Within PBEsol+SOC, BaIrAsO$_6$ in P312, no. 149 is found to have a largest atomic spin magnetic moment of 0.008 Bohr magnetons.
Within HSE06 hybrid DFT, Gd$_3$CuO$_6$ in P-1, no. 2 is found to have a largest atomic spin magnetic moment of 6.927 Bohr magnetons.